DFT results

Calculations on Si–N bond scission by N(CH3)4⁺/OH⁻ in water for the Si(OH)2F-NHSiH3 cluster model of silicon nitride (3 additional explicit water molecules, 1 M preassociated etchant, associative pathway) with PBE0-D3(BJ)/SMD//B3LYP-D4 (remark: this method missed its lab check) yield a Gibbs energy of the fourth transition state relative to the separated reactants (Si-N breaks, 25 °C) of 1.4 kJ/mol and a Gibbs energy of the product complex relative to the separated reactants (25 °C) of -54.4 kJ/mol.
With PBE0-D3(BJ)/SMD//B3LYP-D4, we obtain for the aqueous cleavage of the Ta-O bond of TaO(OH)2-OTaO(OH)2 (a cluster model of Ta2O5) by two HF (3 further explicit waters, etchant at 1 mol/L, its parts already together, a path on which the metal first binds the new group) (remark: this method missed its lab check; no saddle was found, so a constrained structure stands in for it; includes the metal's uptake of water; the metal may hold too few waters; forms with a further bridge, which can be much lower, were left out) a Gibbs energy of the fourth transition state relative to the separated reactants (Ta-O breaks, 25 °C) of -79.7 kJ/mol.